Computed values

Compound; Symmetry; Functional; Result
tetragonal BaCuZnGa2; I-4m2, #119; HSE; "C33 67.22 GPa; C44 30.35 GPa; Poisson's ratio (Voigt–Reuss–Hill average) 0.276; polycrystalline P-wave velocity 3.758 km/s; shear sound speed (polycrystalline) 2.091 km/s; θ_D^el 248.2 K"
CaOs2As2; I4/mmm; GGA-PBEsol; "C33 149.2 GPa; C44 44.51 GPa; isotropically averaged Drude plasma energy 3.565 eV; ω_p (basal plane) 3.136 eV; Drude plasma energy ħω_p along the c axis 4.297 eV; orientation-averaged ρλ product 20.89 10⁻¹⁶ Ω m²"
rhombohedral K2InBiI6; R-3, #148; GGA-PBEsol; "C33 15.69 GPa; C44 7.74 GPa; Poisson's ratio (Voigt–Reuss–Hill average) 0.349; polycrystalline P-wave velocity 2.132 km/s; shear sound speed (polycrystalline) 1.026 km/s; θ_D^el 96.24 K"
trigonal TiTaNbC3; P-3m1, #164; HSE; "C33 590.4 GPa; C44 252.2 GPa; Poisson's ratio (Voigt–Reuss–Hill average) 0.202; polycrystalline P-wave velocity 8.261 km/s; shear sound speed (polycrystalline) 5.048 km/s; θ_D^el 753.4 K"
rhombohedral La3Au3SbP2H3; R3, #146; GGA-PBEsol; "C33 106.5 GPa; C44 54.92 GPa; Poisson's ratio (Voigt–Reuss–Hill average) 0.269; polycrystalline P-wave velocity 4.114 km/s; shear sound speed (polycrystalline) 2.314 km/s; θ_D^el 291.7 K"
tetragonal HgSiN2; I-42d, #122; GGA-PBEsol; "C33 242.6 GPa; C44 110.6 GPa; Poisson's ratio (Voigt–Reuss–Hill average) 0.306; polycrystalline P-wave velocity 5.809 km/s; shear sound speed (polycrystalline) 3.069 km/s; θ_D^el 444.4 K"
trigonal SrMgCu2Hg2; P-3m1, #164; GGA-PBEsol; "C33 72.51 GPa; C44 19.02 GPa; Poisson's ratio (Voigt–Reuss–Hill average) 0.331; polycrystalline P-wave velocity 3.259 km/s; shear sound speed (polycrystalline) 1.637 km/s; θ_D^el 197.9 K"
rhombohedral NaNbN2; R-3m, #166; GGA-PBEsol; "C33 200.4 GPa; C44 54.85 GPa; Poisson's ratio (Voigt–Reuss–Hill average) 0.213; polycrystalline P-wave velocity 7.330 km/s; shear sound speed (polycrystalline) 4.425 km/s; θ_D^el 640.4 K"
trigonal InAl2PAs2; P3m1, #156; r²SCAN; "C33 148.5 GPa; C44 34.80 GPa; Poisson's ratio (Voigt–Reuss–Hill average) 0.269; empirical Vickers hardness estimate 6.063 GPa; polycrystalline P-wave velocity 5.588 km/s; shear sound speed (polycrystalline) 3.140 km/s"
ScGeS; P4/nmm; r²SCAN; "C33 168.0 GPa; C44 36.10 GPa; Poisson's ratio (Voigt–Reuss–Hill average) 0.241; polycrystalline P-wave velocity 6.126 km/s; shear sound speed (polycrystalline) 3.580 km/s; θ_D^el 449.6 K"
rhombohedral Sc2SiTe; R-3m, #166; HSE; "C33 122.8 GPa; C44 55.20 GPa; Poisson's ratio (Voigt–Reuss–Hill average) 0.241; polycrystalline P-wave velocity 5.473 km/s; shear sound speed (polycrystalline) 3.196 km/s; θ_D^el 371.1 K"
hexagonal MgPd2Cd3; P6/mmm, #191; GGA-PBEsol; "C33 189.3 GPa; C44 35.64 GPa; Poisson's ratio (Voigt–Reuss–Hill average) 0.365; polycrystalline P-wave velocity 3.941 km/s; shear sound speed (polycrystalline) 1.816 km/s; θ_D^el 225.9 K"